monoclinic Pb$_2$S$_3$SeZn$_2$ [Pm, #6] by PBEsol → atomic volume 24 Å³/atom
Sr8RuIr3 [Pm-3m] by TM → atomic volume 31 Å³/atom